Calculations on a free-standing (001) film of 2 cation layers cut from monoclinic (P21/c) ZrO2 (with 2 H2O taken up on each face per 27 Å² cell) with r2SCAN+rVV10 (remark: not checked against measurements; the bare film is only metastable; sensitive to the arrangement of H) yield a shift in bulk-based ionization potential from the bare-slab value (averaged over both surfaces) of -0.84 eV.

With HSE06 on r2SCAN+rVV10 geometries, we obtain for a free-standing (010) slab of polar orthorhombic (Pca21) Hf0.5Zr0.5O2 with 6 cation layers (P along c, Hf and Zr ordered on alternate planes, 1 NH substituted for as many O per 27 Å² on each face) (remark: not checked against measurements; the bare film is only metastable; sensitive to the arrangement of H) a shift in bulk-based ionization potential from the bare-slab value (averaged over both surfaces) of -0.86 eV.